Computed values

the study of a defect (r2SCAN, against HSE06's band edges) predicts that the O vacancy in Th2TiO6 (C2/c, no. 15) has a defect's formation energy in mid-gap, under the growth that favours it of 0.04 eV.